First-principles data

Q: What does DFT-r2SCAN give for Ga₂SiS (space group I4̄2d, No. 122) (-1% uniaxial strain along [100])?
A: The calculated E_gap is 1.68 eV.

Q: What does DFT (LDA) give for Ga₂Al₄N₃As₃ (space group Pmm2, No. 25)?
A: The calculated E_gap is 0.00 eV.

Q: What does WC give for Fr₂MoAgCl₆ (space group Fm3̄m, No. 225)?
A: The calculated E_gap is 0.62 eV.

Task: estimate the DD-r²SCANH result for Mg₃CaO₄ (space group Pmmm, No. 47).
Answer: calculated E_gap 7.33 eV

Task: estimate the HSE06+D3(BJ) result for WMo₃SSe₇ (space group P3m1, No. 156) (at 1.5 GPa).
Answer: calculated E_gap 0.90 eV

Q: What does GW (G0W0@HSE06) give for CGe2Si5 (space group I-42m) (+0.75% shear strain between [110] and [001])?
A: The calculated E_gap is 0.91 eV.

Task: estimate the DFT-HSE06 result for Na₂LiNbS₄ (space group P4̄2m, No. 111).
Answer: calculated E_gap 3.82 eV

Task: estimate the DFT-HSE06 result for NbPtAl₂ (space group P4/mmm, No. 123) (+1.5% uniaxial strain along [001]).
Answer: calculated E_gap 0.00 eV